Calculated properties

Compound; Space group; Theory; Calculated energy gap [eV]
Nb2MoO6; Pna21; DFT (r2SCAN); 0.40